formula, symmetry, system, method, result
OsZrB, No. 189, (11-21) surface plane, DFT (r2SCAN), surface energy σ 2.9 J m-2
Au12YLi3, No. 229, -, DFT (r2SCAN), mass per unit volume 14.85 g/cm^3; cohesive energy (E_coh) 3.53 eV/atom; D(EF) 0.35 per eV per atom